formula; case; functional; remark; Fermi level relative to the conduction band minimum in the rigid-band model of the undoped host with the same number of electrons [eV]; DOS at the Fermi level in the rigid-band approximation (undoped host, same electron density) [per eV per cm³]
heavily doped AlAs (F-43m) with 1.56% substitution of As by Te ([Te] = 3.4×10²⁰ cm⁻³); periodic array of neutral dopants, at the undoped r2SCAN lattice, no spin-orbit coupling; DFT-r2SCAN; not checked against measurements; 0.218; 2.6e+21